compound, space group, system, method, remark, result, observed
Cd2OS, Cmc21, -, GGA-PBEsol, -, DOS within ~0.2 eV of E_F 0.043 states/eV per atom, -
Sr3YZn4, P4/mmm, "neutral missing Zn atom (VZn) (5-fold site), 32-atom host supercell, chemical potentials taken from the elemental phases", r²SCAN, -, energy of formation 1.17 eV, -
RuSn3Pb5, Amm2, -, HISS, doubtful: the cell and its end members may not have kept one structure, enthalpy of mixing ΔH_mix from the P-62m end members RuSn8 and RuPb8 17.27 meV/atom, -
Ta2Ge, Pnma, -, SOGGA11, -, DOS within ~0.4 eV of E_F 0.370 states/eV per atom, -
HfNbTi2O8, Pmm2, -, r²SCAN, -, DOS within ~0.4 eV of E_F 0.425 states/eV per atom, -
MgZrPdCu (1 1 0), F-43m, d_slab = 13.6 Å, r2SCAN+SOC, doubtful: it includes the strain energy of another functional's geometry, E_surf 1.47 J/m², -
rock-salt SrO, Fm-3m, "Lu substituting for Sr, 1 in 16", HSE, -, calculated width of the largest electronic gap close to E_F 4.590 eV; calculated electronic gap between occupied and empty levels 0.000 eV, undoped SrO (Fm-3m): band gap = 5.8 eV
TaSn2S4Se2, P-3m1, "neutral missing Ta atom (VTa), cell size N_atoms = 36", HSE06+D3(BJ), -, DOS within ~0.4 eV of E_F 0.252 states/eV per atom, -
Ta4NbW5, P4/mmm, "(101) surface, 9.4 Å film", SG4, -, DOS within ~0.2 eV of E_F 0.831 states/eV per atom, -
SrNb2O6, C2/m, -, GGA-PBEsol, -, formation energy -2.96 eV atom⁻¹, -
In2GeS (1 1 0), I-42d, d_slab = 8.5 Å, r²SCAN, -, E_surf 0.51 J/m², -
CaOCl, C2/m, "ultrathin sheet, number of layers: 2", rVV10, -, electron affinity 4.88 eV, -
MoRu3Ge4, R3, -, PET-OMAD-S (machine-learned potential), -, formation energy -0.27 eV atom⁻¹, -
TaVCr4Mo2, P-4m2, -, r²SCAN, -, mean atomic volume 13.5 Å³ per atom, -
Cs2CuMnCl6 (1 0 0), I4/mmm, d_slab = 7.2 Å, HISS, -, ionisation energy 6.57 eV, -
Sr2TiRuO6, Fm-3m, -, SevenNet-0 (machine-learned potential), -, Voigt–Reuss–Hill shear modulus 71.48 GPa; VRH Young's modulus 186.1 GPa; C11 255.6 GPa; C12 106.6 GPa; C44 69.54 GPa; polycrystalline Poisson's ratio ν (Hill average) 0.302, -
SbS2, C2/m, -, SCAN0, -, calculated width of the largest electronic gap close to E_F 2.568 eV; calculated electronic gap between occupied and empty levels 2.568 eV, -
Sr10TeSSe8, Cmmm, -, MACE-MPA-0 (machine-learned potential), -, formation energy -2.04 eV atom⁻¹, -
Ca3Pt2Rh2Ge4, Immm, -, GGA-PBEsol, -, DOS within ~0.4 eV of E_F 0.409 states/eV per atom, -
Fr3Cu3Sb2, R-3m, -, r2SCAN+SOC, -, hole conductivity effective mass (directional harmonic mean) 0.862 m_0, -
chalcopyrite CdSiP2, -, "Ti substitutional on Cd (TiCd), 1 in every 10 substituted", HLE17, -, total magnetic moment per cell 2 μB; maximum local spin moment 1.638 μB, -
purple plague (AuAl2), -, "Ga substitutional on Au (GaAu), with 5% gallium", vdW-DF3-opt2, -, DOS within ~0.4 eV of E_F 0.277 states/eV per atom, -
Pt2Ni3Al5 (1 1 0), P4/mmm, d_slab = 4.2 Å, HSE, -, DOS within ~0.2 eV of E_F 0.485 states/eV per atom, -
BaPdAs (11-20), P-6m2, d_slab = 10.8 Å, r2SCAN+SOC, -, vacuum work function 3.31 eV, -
CrCo5Al4, P4/mmm, "(110) surface, 6.0 Å film", PET-OMat-S (machine-learned potential), -, E_surf 2.13 J/m², -
Mo9Pt2Ag, P2/m, -, GGA-PBEsol, -, DOS within ~0.4 eV of E_F 0.784 states/eV per atom, -
As2Se3, -, "Si substitutional on As (SiAs) (6-fold site) in a sheet, with 6.25% silicon", r²SCAN, doubtful, vacuum work function 4.45 eV, -
In3FeIr4O14, R-3m, -, r²SCAN, doubtful, formation energy -1.25 eV atom⁻¹, -
AuTlSb, Pna21, "Pb substitutional on Tl (PbTl) (site 2 of 2), 1 in every 8 substituted", AM05, doubtful: it includes the strain energy of another functional's geometry, energy of substitution 0.20 eV, -
MoRu4Co (11-20), P-6m2, d_slab = 8.1 Å, vdW-DF2, doubtful: it includes the strain energy of another functional's geometry, E_surf 2.31 J/m², -
Ca2HfZrSb4, P2/m, "neutral missing Ca atom (VCa) (site 1 of 2), cell size N_atoms = 32", BLYP, -, DOS within ~0.4 eV of E_F 0.300 states/eV per atom, -
Sr2MgGa3Al4, C222, "Si substitutional on Ga (SiGa) (5-fold site), 1 in every 9 substituted", HSE12s, -, DOS within ~0.4 eV of E_F 0.236 states/eV per atom, -